## Li2MnNb2O5 [R3m, rhombohedral]
r2SCAN+U, by a search for non-collinear orders results
net magnetic moment (non-collinear calculation): 0.00 μB per formula unit